With optB88-vdW//rev-vdW-DF2, we obtain for the CH3C(CH3)N + O → CH3C(CH2)N + OH reaction with all species adsorbed on Mo(110) (remark: the same calculation in rev-vdW-DF2 missed its lab check) an ETS − EIS, with the reactants adsorbed separately as the initial state of 1.36 eV. With r2SCAN+rVV10//rev-vdW-DF2, we obtain for cyclo[CCCH2CH2CHCHCH2CH]* + O* → cyclo[CCCH2CH2CCHCH2CH]* + OH* on Ru(0001) (remark: the same calculation in rev-vdW-DF2 missed its lab check) an ETS − EIS, with the reactants adsorbed separately as the initial state of 1.54 eV.